DFT results

AlGaO3 (R-3) by r²SCAN → net spin moment 0.00 Bohr magnetons per atom
I-AuBr (I41/amd) by HSE06 → computed smallest direct gap 2.45 eV
SnAu4Pd3 (P4mm) by r²SCAN → ΔEf -0.22 eV per atom
potassium tin tribromide (KSnBr3) (P2_13) by r²SCAN → shear elastic modulus 3 GPa, Young's modulus E 9 GPa